Simulation summary

[PBE0-D3(BJ)//ωB97X-D3(BJ)] electron-induced heterolytic dissociation RuI2(CO)4 → RuI2(CO)3⁻ + CO⁺ in the gas phase (remark: not checked against measurements): thermochemical threshold energy at 0 K = 12.39 eV
[transition-state theory on ωB97M-V//PBE0-D3(BJ)] gas-phase reaction PBr3 + NH3 → PBr2(NH2) + HBr (remark: not checked against measurements; the barrier from the reactants' complex may be much higher): log10 of the rate per molecule in s⁻¹ under 100 Pa of the co-reactant (200 °C) = -0.5, log10 of the rate per molecule in s⁻¹ under 100 Pa of the co-reactant (300 °C) = 0.0, log10 of the rate per molecule in s⁻¹ under 100 Pa of the co-reactant (400 °C) = 0.4
[r2SCAN+rVV10] amorphous HfO2 with 6.7 OH per nm², H2O adsorbed on a full inhibitor layer of butylamine (bound by BuNH2 + OH* → C4H10N* + H2O; 4.2 per nm²), 1.19 nm² cell (remark: this method missed its lab check on layers' densities and losses; one patch of a glass that a learned potential made): molecular adsorption energy (negative if bound) = -0.87 eV
[HSE06 hybrid DFT] zinc-blende GaP (space group F-43m), interstitial H next to interstitial H, in its lowest form at each charge (remark: not checked against measurements): lowest principal value of the elastic dipole (positive if it expands the crystal) (charge 0) = 2.6 eV, middle principal value of the elastic dipole (positive if it expands the crystal) (charge 0) = 3.4 eV, highest principal value of the elastic dipole (positive if it expands the crystal) (charge 0) = 3.4 eV
[scalar-relativistic r2SCAN] isolated Ni⁰–Ru⁰ atom pair, lowest electronic state found, relative to the separate atoms (remark: not checked against measurements): interaction energy (0.7 Å apart) = 550.4 eV, interaction energy (0.8 Å apart) = 311.9 eV, interaction energy (0.9 Å apart) = 183.8 eV, interaction energy (1 Å apart) = 110.3 eV, interaction energy (1.1 Å apart) = 66.19 eV, interaction energy (1.2 Å apart) = 39.28 eV
[ωB97M(2) with measured sublimation enthalpies] the reaction Ru(tmm)(CO)3(g) + 2 N2H4(g) → Ru(s) + 4 HCN(g) + 3 CO(g) + 5 H2(g), tmm: trimethylenemethane (remark: the same calculation in ωB97M-V missed its lab check): reaction enthalpy at 298 K = 4.66 eV
[optB88-vdW//rev-vdW-DF2] SiCl2OH* → SiClOH* + Cl* on the Si-terminated tetragonal MoSi2(112) surface (remark: not checked against measurements): reaction energy (each species adsorbed separately) = -0.27 eV
[PBEsol (partly with r2SCAN force constants) + T-matrix and Boltzmann transport] wurtzite zinc oxide (space group No. 186), vanadium substitutional on Zn, charge +3, no free-carrier scattering, 1e20 defects/cm³ (remark: the same calculation in r2SCAN missed its lab check on dopants that give free carriers; the defect's scattering is probably a little low): mean phonon-defect scattering rate from the force-constant change alone (1.5 THz) = 5.1 ns⁻¹, mean phonon-defect scattering rate from the force-constant change alone (2 THz) = 26 ns⁻¹, mean phonon-defect scattering rate from the force-constant change alone (3 THz) = 120 ns⁻¹, mean phonon-defect scattering rate from the force-constant change alone (4 THz) = 100 ns⁻¹
[rev-vdW-DF2] 4-layer MoS2 with AbA BcB CbC BaB stacking, sites lettered from the bottom, anions in capitals (remark: not checked against measurements): valence band maximum relative to the vacuum above = -5.618 eV, conduction band minimum relative to the vacuum above = -4.635 eV
[r2SCAN + dilute-defect thermodynamics] scandium trialuminide (space group No. 221), 0.2 at.% excess Sc (remark: this method missed its lab check on diffusion in compounds; a lower path may exist): effective activation energy at 300 °C of diffusion by the Sc vacancy, formation plus migration = 6.47 eV, effective activation energy at 300 °C of diffusion by the divacancy, formation plus migration = 5.33 eV
[r2SCAN+rVV10] Si2H6 on an initially clean (10-10) surface of AlN, coverage 1.08 per nm², intact (remark: at best metastable, as a reacted form is lower in r2SCAN+rVV10): shortest bond from adsorbate H to surface Al = 1.94 Å, largest change in Si-H bond length on adsorption = 0.023 Å, largest change in Si-Si bond length on adsorption = 0.018 Å
[transition-state theory on PBE0-D3(BJ)] the gas-phase reaction SnH3(hmds) → SnH2 + SiMe3(NHSiMe3), hmds: bis(trimethylsilyl)amido (remark: not checked against measurements): log10 of the high-pressure rate constant in s⁻¹ (200 °C) = -7.7, log10 of the high-pressure rate constant in s⁻¹ (300 °C) = -4.1, log10 of the high-pressure rate constant in s⁻¹ (400 °C) = -1.5